First-principles data

## Al5RhRu4 (P4/mmm), Co replacing Ru (site 1 of 2), 1 of 16 replaced
PBEsol results
D(E) averaged from about 0.4 eV below to about 0.4 eV above E_F: 0.618 states/eV per atom